DFT results

## BaRuSi (Cmcm)
r2SCAN+rVV10 results
shortest Ru–Si distance: 2.36 angstrom
shortest Ba–Ru distance: 3.39 angstrom

## Sr3Cu6Ga5 (Immm)
r²SCAN results
shortest Cu–Ga distance: 2.48 angstrom
shortest Sr–Ga distance: 3.20 angstrom
shortest Sr–Cu distance: 3.21 angstrom

## PtGe₄ (P4/nbm)
r²SCAN results
shortest Pt–Ge distance: 2.60 angstrom

## CsHg₂TiI₈ (P1̄)
r2SCAN+U+rVV10 results
shortest Ti–I distance: 2.72 angstrom
shortest Hg–I distance: 2.74 angstrom
shortest Cs–I distance: 3.77 angstrom

## Na2AuInI6 (R3)
r2SCAN+rVV10 results
shortest Au–I distance: 2.69 angstrom
shortest In–I distance: 2.86 angstrom
shortest Na–I distance: 3.08 angstrom

## LaCo2Ni3 (Pmma)
r²SCAN results
shortest Co–Ni distance: 2.36 angstrom
shortest Ni–Ni bond length: 2.48 angstrom
shortest La–Co distance: 2.86 angstrom

## Hf₂BTe (R3̄m)
r²SCAN results
shortest Hf–B distance: 2.41 angstrom
shortest Hf–Te distance: 2.98 angstrom

## YMgAl2 (P4/mmm)
r²SCAN results
shortest Mg–Al distance: 3.08 angstrom
shortest Y–Al distance: 3.08 angstrom

## RbCeMgBr₆ (P3̄1c)
r2SCAN+U results
shortest Mg–Br distance: 2.70 angstrom
shortest Ce–Br distance: 2.92 angstrom
shortest Rb–Br distance: 3.45 angstrom

## Ca₂Pd₃Cu (R3̄m)
r²SCAN results
shortest Pd–Cu distance: 2.62 angstrom
shortest Ca–Pd distance: 3.02 angstrom

## Mg₂Ti₂Ir₃ (R3̄m)
r²SCAN results
shortest Ti–Ir distance: 2.55 angstrom
shortest Mg–Ir distance: 2.76 angstrom

## Ca₃Pt₄Ge₄ (Immm)
r²SCAN results
shortest Ge–Ge bond length: 2.42 angstrom
shortest Pt–Ge distance: 2.42 angstrom
shortest Ca–Ge distance: 3.18 angstrom
shortest Ca–Pt distance: 3.22 angstrom

## La₁₁Cu₄Si₆ (C2/m)
r²SCAN results
shortest Cu–Cu bond length: 2.52 angstrom
shortest Cu–Si distance: 2.56 angstrom
shortest La–Cu distance: 2.98 angstrom
shortest La–Si distance: 3.14 angstrom

## TbAuGe (P6₃mc)
r²SCAN results
shortest Au–Ge distance: 2.62 angstrom
shortest Tb–Ge distance: 2.99 angstrom

## AgZr4S8 (R-3m)
r²SCAN results
shortest Zr–S distance: 2.57 angstrom
shortest Ag–S distance: 2.76 angstrom

## RhNb₃Se₆ (P6₃22)
r²SCAN results
shortest Rh–Se distance: 2.53 angstrom
shortest Nb–Se distance: 2.59 angstrom

## MgHf₂Pt₉ (P4/mmm)
r²SCAN results
shortest Hf–Pt distance: 2.78 angstrom
shortest Mg–Pt distance: 2.80 angstrom
shortest Pt–Pt bond length: 2.80 angstrom

## K4OsO5 (C2)
r²SCAN results
shortest Os–O distance: 1.80 angstrom
shortest K–O distance: 2.55 angstrom

## Sc₄PdCuGa₂ (R3̄m)
r²SCAN results
shortest Sc–Ga distance: 2.83 angstrom
shortest Sc–Cu distance: 2.85 angstrom
shortest Sc–Pd distance: 2.87 angstrom

## Cs₄EuMg₃F₁₂ (R3̄m)
r²SCAN results
shortest Mg–F distance: 1.95 angstrom
shortest Eu–F distance: 2.41 angstrom
shortest Cs–F distance: 3.10 angstrom

## ScZr3Zn8 (P3m1)
r²SCAN results
shortest Zn–Zn bond length: 2.55 angstrom
shortest Zr–Zn distance: 3.00 angstrom
shortest Sc–Zn distance: 3.03 angstrom

## Y4AuN3 (P63/mmc)
r²SCAN results
shortest Y–N distance: 2.40 angstrom
shortest Y–Au distance: 3.02 angstrom

## CaRhIr₂Ga₄ (R3̄m)
r²SCAN results
shortest Ir–Ga distance: 2.53 angstrom
shortest Rh–Ga distance: 2.54 angstrom
shortest Ca–Ga distance: 3.04 angstrom

## BaCu₂Zn (R3̄m)
r²SCAN results
shortest Cu–Zn distance: 2.51 angstrom
shortest Ba–Cu distance: 3.10 angstrom